Simulation summary

- Al2O3 on Al0.25Ga0.75N(0001), O atom (bonded to 3 Al at 1.82 to 1.85 Å; 1.5 Å from the defect's centre; 3.7 Å into the amorphous Al2O3 from the interface at the Ga face (0001) of Al0.25Ga0.75N) at an O vacancy (charge +2; 2.7 Å into the amorphous Al2O3 from the interface at the Ga face (0001) of Al0.25Ga0.75N) in a stack: r2SCAN ΔSCF on HSE06 geometries (remark: atoms' shifts narrowly missed their lab check; one small model of the interface; the glass has partly ordered) E_B(O 1s, with defect) − E_B(O 1s, same atom without defect) 2.67 eV
- hydroxylated hexagonal La₂O₃(0001) surface at a coverage of 10.0 OH nm⁻², surface O atom (bonded to H and 2 La, and to Ti of the adsorbate; 0.1 Å above the adsorbate-free surface's top heavy atom) beside the adsorbed product of the step O-Ti(NMe2)3* + H2O → O-Ti(NMe2)2(OH)* + HNMe2 (earlier: Ti(NMe2)4 binds at O-H and loses NMe2 as HNMe2), coverage 0.83 per nm²: r2SCAN ΔSCF on r2SCAN+rVV10 geometries (remark: its lab check passed, but had no case like this; one of several forms of this termination; the surface is metastable, as it has a lower form; the substrate's O line converged slowly; the product may have lower forms; a little less sure, as it converged slowly) O 1s core-level shift with respect to the substrate line 2.61 eV, final-state (screening) contribution to the O 1s binding energy shift from the substrate line 1.24 eV
- a-Al₂O₃ on a-In₃GaZn₂O₈, O atom (bonded to 3 Al at 1.79 to 1.86 Å; 2.5 Å from the defect's centre; 4.6 Å into the amorphous Al2O3 from the interface) at an O vacancy (charge 0; 3.3 Å into the amorphous Al2O3 from the interface) in a stack: HSE06 ΔSCF (remark: atoms' shifts narrowly missed their lab check; one small model of the interface) O 1s chemical shift from the average binding energy in the bulk-like region of the amorphous Al₂O₃ in the absence of the defect -0.50 eV
- a-HfO₂ on a-In₂O₃, O atom (bonded to 4 In at 2.08 to 2.21 Å; 2.0 Å from the defect's centre; 3.8 Å into the amorphous In2O3 from the interface) at an O vacancy (charge +2; 2.6 Å into the amorphous In2O3 from the interface) in a stack: HSE06 ΔSCF (remark: atoms' shifts narrowly missed their lab check; one small model of the interface; includes a wider rearrangement of the stack) O 1s chemical shift from the average binding energy in the bulk-like region of the amorphous In₂O₃ in the absence of the defect 0.46 eV
- amorphous In-Ga oxide (In:Ga = 1:1), O atom (neighbours Ga at 1.79 Å (which has 4 O), In at 2.11 Å (5 O), In at 2.12 Å (6 O)), defect-free, quenched sample 5: r2SCAN ΔSCF (remark: not checked against measurements; a learned potential made the glass) O 1s core-level shift (CLS) from the mean O binding energy in the pristine film -0.13 eV
- bixbyite In₂O₃, N_O-Mo_In, charge +2, on the In site with 6 O at 2.13 to 2.23 Å, atom: O with 1 Mo at 1.90 Å and 3 In at 2.30 to 2.42 Å, 1.9 Å from the defect: PBEsol ΔSCF on r2SCAN geometries (remark: such values missed their lab check) O 1s core-level binding energy shift from the defect-free crystal 1.22 eV
- SiO2 on Si0.75Ge0.25(110) strained to Si, O atom (bonded to 2 Si at 1.62 to 1.65 Å with an angle of 146°; 3.3 Å from the defect's centre; 0.7 Å into the amorphous SiO2 from the interface) at a Si dangling bond (backed by two Si and one Ge) with added F (charge 0; 0.3 Å into the Si0.75Ge0.25 from the interface) in a stack: HSE06 ΔSCF (remark: atoms' shifts narrowly missed their lab check; one small model of the interface) E_B(O 1s, with defect) − E_B(O 1s, same atom without defect) -0.08 eV
- amorphous In-Zn oxide (In:Zn = 1:2), O atom (of those within 4 Å) whose 1s level changes most at an O vacancy (charge +2): LAK ΔSCF on r2SCAN geometries (remark: not checked against measurements; a learned potential made the glass; without the cell's charged background, about 0.2 eV higher per unit of positive charge; some sites aren't minima in HSE06; some sites include a lasting rearrangement of the glass) O 1s ⟨ΔE_b⟩ over 31 sites (zero at the mean O binding energy of the film without defects) 0.32 eV, E_b(O 1s, lowest of 31 sites) − E_b(O 1s, defect-free film mean) -0.89 eV, ΔBE(O 1s) relative to the O mean in the defect-free film (max of 31 sites) 1.00 eV, O 1s core-level binding energy shift relative to the O average in the defect-free film, averaged over the 3 sites bonded to 2 In and 1 Zn -0.04 eV, O 1s core-level binding energy shift relative to the O average in the defect-free film, averaged over the 8 sites bonded to 2 In and 2 Zn 0.30 eV, O 1s core-level binding energy shift relative to the O average in the defect-free film, averaged over the 10 sites bonded to 1 In and 3 Zn 0.46 eV
- 0.25 ML O(fcc)/Ir(111)-(2×2), O atom (bonded to C and Ti) of intact adsorbed Ti(OMe)4, coverage 0.98 per nm²: r2SCAN ΔSCF on r2SCAN+rVV10 geometries (remark: not checked against measurements; a bond of the surface opens) core-level O 1s binding-energy shift (relative to O bonded to C and Ti in gaseous Ti(OMe)4, after adding the adsorbate-free surface's work function) 0.09 eV, initial-state part of the O 1s shift (relative to O bonded to C and Ti in gaseous Ti(OMe)4, after adding the adsorbate-free surface's work function) 1.84 eV, final-state (screening) part of the O 1s shift (relative to O bonded to C and Ti in gaseous Ti(OMe)4, after adding the adsorbate-free surface's work function) -1.75 eV
- amorphous In-Ga-Zn oxide (In:Ga:Zn = 2:3:1), O atom (neighbours Ga at 1.86 Å (which has 4 O), In at 2.04 Å (5 O), In at 2.31 Å (5 O); 1.98 Å from the defect) at an O vacancy (charge +2; the missing O was bonded to 1 In and 2 Ga; nearest metals Ga at 2.2 Å, In at 2.2 Å, Ga at 2.8 Å, Zn at 3.0 Å and In at 3.1 Å): HSE06 ΔSCF on r2SCAN geometries (remark: not checked against measurements; a learned potential made the glass; without the cell's charged background, about 0.2 eV higher per unit of positive charge) O 1s core-level shift (CLS) from the mean O binding energy in the pristine film 0.30 eV
- AlN(0001), with OH on three in four of the top Al atoms and H2O on the rest, O atom (in C2H3O2; bonded to C, and to Al of the surface) of reacted acetic acid (split into C2H3O2 (on Al) and H (on O)), coverage 1.00 per nm²: HSE06 ΔSCF on r2SCAN+rVV10 geometries (remark: not checked against measurements; the slab has an unscreened polarization field; the surface is metastable, as it has a lower form; other products may be lower) chemical shift ΔE_b of the oxygen 1s binding energy relative to oxygen bonded to carbon in AcOH vapour -0.92 eV
- amorphous HfO2 on amorphous SiO2, O atom (bonded to 3 Hf at 1.97 to 2.09 Å; 3.8 Å from the defect's centre; 3.2 Å into the amorphous HfO2 from the other interface) at an O vacancy (charge +1; spin moment 1 μB; 5.5 Å into the amorphous HfO2 from the interface) in a stack: r2SCAN ΔSCF on HSE06 geometries (remark: atoms' shifts narrowly missed their lab check; one small model of the interface; the mean of any spin-split line) O 1s chemical shift from the average binding energy in the bulk-like region of the amorphous HfO₂ in the absence of the defect -0.08 eV
- HfO₂/Si(001), O atom (bonded to 3 Hf at 2.02 to 2.08 Å; 2.7 Å from the defect's centre; 3.5 Å into the amorphous HfO2 from the interface) at an O vacancy (charge +2; 5.3 Å into the amorphous HfO2 from the interface) in a stack: r2SCAN ΔSCF on HSE06 geometries (remark: atoms' shifts narrowly missed their lab check; one small model of the interface; includes a wider rearrangement of the stack; atoms move off their sites; the defect has rebonded away from its first site; not converged with the cell's size) O 1s chemical shift from the average binding energy in the bulk-like region of the amorphous HfO₂ in the absence of the defect 0.47 eV
- monoclinic ZrO₂ [No. 14], Hᵢ-Y_Zr, charge 0, atom: O with 1 H at 0.98 Å, 2 Zr at 2.17 to 2.27 Å, 1 Y at 2.27 Å and 1 O at 2.58 Å, 1.0 Å from the defect: HSE06 ΔSCF on r2SCAN geometries (remark: such values missed their lab check) O 1s core-level shift relative to the same site in the perfect crystal 2.12 eV, O 1s core-level shift with respect to the site-averaged pristine bulk value 1.87 eV
- amorphous In-Zn oxide (In:Zn = 1:1), O atom (neighbours Zn at 2.06 Å (which has 4 O), Zn at 2.17 Å (5 O), In at 2.22 Å (6 O), In at 2.29 Å (6 O), In at 2.29 Å (6 O)), defect-free, quenched sample 6: r2SCAN ΔSCF (remark: not checked against measurements; a learned potential made the glass) O 1s core-level shift (CLS) from the mean O binding energy in the pristine film -0.17 eV
- OH-terminated amorphous Al₂O₃ (7.2 OH nm⁻²), O atom (bonded to C and Hf, and to Al of the surface) of intact adsorbed Hf(OtBu)4, coverage 0.45 per nm²: r2SCAN ΔSCF on r2SCAN+rVV10 geometries (remark: not checked against measurements; one small patch, and a learned potential made the glass; the surface is metastable, as it has a lower form; partly dissociated, with a bond stretched by over 18%; a bond of the surface opens) core-level O 1s binding-energy shift (relative to O bonded to C and Hf in gaseous Hf(OtBu)4) 0.10 eV, initial-state part of the O 1s shift (relative to O bonded to C and Hf in gaseous Hf(OtBu)4) 0.59 eV, final-state (screening) part of the O 1s shift (relative to O bonded to C and Hf in gaseous Hf(OtBu)4) -0.49 eV
- Si(100)-(2×1), with one NH2 and one H on each dimer, and every NH2 on the same side of the row, O atom (in C5H2F6O2; bonded to H and C; accepting an H bond from N, donating an H bond to O) of reacted hexafluoroacetylacetone (enol) (inserted into a surface Si-Si bond), coverage 0.85 per nm²: r2SCAN ΔSCF on r2SCAN+rVV10 geometries (remark: not checked against measurements; other products may be lower) O 1s binding energy shift referenced to the O bonded to H and C in gas-phase Hhfac -2.52 eV, initial-state part of the O 1s shift (relative to O bonded to H and C in gaseous Hhfac) -1.20 eV, final-state (screening) part of the O 1s shift (relative to O bonded to H and C in gaseous Hhfac) -1.32 eV
- OH-terminated amorphous SiO₂ (4.1 OH nm⁻²), O atom (bonded to C and Hf; accepting an H bond from O; one of 4 alike) of intact adsorbed Hf(OiPr)4, coverage 0.34 per nm²: r2SCAN ΔSCF on r2SCAN+rVV10 geometries (remark: not checked against measurements; one small patch, and a learned potential made the glass; the surface is metastable, as it has a lower form; at best metastable, as a reacted form is lower) core-level O 1s binding-energy shift (relative to O bonded to C and Hf in gaseous Hf(OiPr)4) -0.06 eV, initial-state part of the O 1s shift (relative to O bonded to C and Hf in gaseous Hf(OiPr)4) 0.48 eV, final-state (screening) part of the O 1s shift (relative to O bonded to C and Hf in gaseous Hf(OiPr)4) -0.54 eV
- monoclinic HfO₂(001) slab confined between the (001) faces of two Ti₃AlC electrodes, O atom (bonded to 3 Hf at 2.06 to 2.36 Å and 1 Ti at 2.26 Å; 3.9 Å from the defect's centre; 3.1 Å into the monoclinic HfO2(001) from the electrode's outer plane) at Cl on C's site (0.8 Å into the electrode from the electrode's outer plane) in a stack: LAK ΔSCF on r2SCAN geometries (remark: atoms' shifts narrowly missed their lab check; one small model of the interface; includes a wider rearrangement of the stack; the stack's own moments are left out; the shift's zero is unsure by a few tenths of an eV) O 1s binding energy shift referenced to the average in defect-free monoclinic HfO₂(001) at 3–5.5 Å from the metal -0.15 eV
- amorphous HfO2 on monolayer WSe2, O atom (bonded to 2 Hf at 1.95 to 1.99 Å with an angle of 108°; 4.0 Å from the defect's centre; 0.8 Å into the amorphous HfO2 from the interface) at a Se vacancy with added 2 H (charge -1; spin moment 1 μB; 2.0 Å into the monolayer WSe2 from the interface) in a stack: PBEsol ΔSCF on HSE06+D3(BJ) geometries (remark: atoms' shifts narrowly missed their lab check; one small model of the interface; the mean of any spin-split line) O 1s chemical shift from the average binding energy in the bulk-like region of the amorphous HfO₂ in the absence of the defect -0.62 eV
- amorphous phase of In-Ga-Zn-O with 1:2:1 cation stoichiometry, O atom (neighbours Ga at 1.84 Å (which has 4 O), Ga at 1.85 Å (4 O), Ga at 2.03 Å (5 O); 2.85 Å from the defect) at interstitial H (charge -1; as H on metal; nearest metals Ga at 1.5 Å, Ga at 2.6 Å, Ga at 2.8 Å, Ga at 3.4 Å and Zn at 3.4 Å): HSE06 ΔSCF on r2SCAN geometries (remark: not checked against measurements; a learned potential made the glass; usually not the lowest form at this charge; includes a lasting rearrangement of the glass; without the cell's charged background, about 0.2 eV higher per unit of positive charge) O 1s core-level shift (CLS) from the mean O binding energy in the pristine film 0.73 eV
- monoclinic HfO2(010) between Mo(110) electrodes with 5.6 more O per nm², O atom (bonded to 3 Hf at 2.04 to 2.13 Å; 2.6 Å from the defect's centre; 3.8 Å into the monoclinic HfO2(010) from the electrode's outer plane) at interstitial H (1.6 Å into the monoclinic HfO2(010) from the electrode's outer plane) in a stack: LAK ΔSCF on r2SCAN geometries (remark: atoms' shifts narrowly missed their lab check; one small model of the interface; the shift's zero is unsure by a few tenths of an eV) O 1s binding energy shift referenced to the average in defect-free monoclinic HfO₂(010) at 3–5.5 Å from the metal -0.43 eV
- amorphous SiO₂ sandwiched between Mo(110) electrodes with 1.8 additional O atoms/nm², O atom (bonded to 1 Si at 1.66 Å and 3 Mo at 2.20 to 2.33 Å; 3.7 Å from the defect's centre; 1.7 Å into the amorphous SiO2 from the electrode's outer plane) at interstitial C (0.3 Å outside the electrode's outer plane) in a stack: LAK ΔSCF on r2SCAN geometries (remark: atoms' shifts narrowly missed their lab check; one small model of the interface; the stack has a lower, rebuilt form; the shift's zero is unsure by a few tenths of an eV) ΔBE(O 1s) vs. the defect-free a-SiO₂ average at 3–5.5 Å from the metal -0.73 eV
- amorphous In-Ga-Zn oxide (In:Ga:Zn = 10:1:1), O atom (of those within 4 Å) whose 1s level changes most at an O vacancy holding one H (charge +1): LAK ΔSCF on r2SCAN geometries (remark: not checked against measurements; a learned potential made the glass; without the cell's charged background, about 0.2 eV higher per unit of positive charge; some sites aren't minima in HSE06) O 1s ⟨ΔE_b⟩ over 21 sites (zero at the mean O binding energy of the film without defects) 0.25 eV, E_b(O 1s, lowest of 21 sites) − E_b(O 1s, defect-free film mean) -0.46 eV, ΔBE(O 1s) relative to the O mean in the defect-free film (max of 21 sites) 0.88 eV, mean O 1s binding energy of the 7 sites bound to 3 In minus that of all O atoms in the defect-free film 0.01 eV, mean O 1s binding energy of the 4 sites bound to 4 In minus that of all O atoms in the defect-free film 0.19 eV